Computed values

The Pb$_\text{Ga}$ defect in Ga [Cmce] (+2.4% equibiaxial strain parallel to (100), Pb doping level 3.12%) was studied in GGA-PBE, where its lattice constant a equals 4.628 Å, its lattice constant b equals 7.944 Å, its lattice constant c equals 4.685 Å, its mean distance from the doped site to its 7 nearest neighbours equals 2.996 Å and its change in volume per atom equals 2.718 %.